Computed values

Formula	System	Theory	Remark	Shortest O–Ta bond [Å]	Longest O-Ta bond distance [Å]	H-bond distance as acceptor, measured to the H on the donor N [Å]
amorphous Ta2O5 with 4.7 OH per nm²	surface O atom (bonded to 2 Ta; accepting an H bond from N; 1.9 Å below the adsorbate-free surface's top heavy atom) beside reacted Hf(NMe2)4 (turned into C8H26HfN4 (with H2 from the slab, on O)), coverage 0.79 per nm²	r2SCAN+rVV10	one small patch, and a learned potential made the glass; the surface is metastable, as it has a lower form; other products may be lower	1.92	1.95	2.05